Computed values

Calculations on LuWN3 (space group R3c) with r²SCAN yield a ρ of 11.02 g cm⁻³, a mean nearest-neighbour distance of 1.954 angstrom, an a-axis length of 5.464 angstrom, a c of 14.01 angstrom and a mean Lu-site bond distance (CN = 6) of 2.338 angstrom.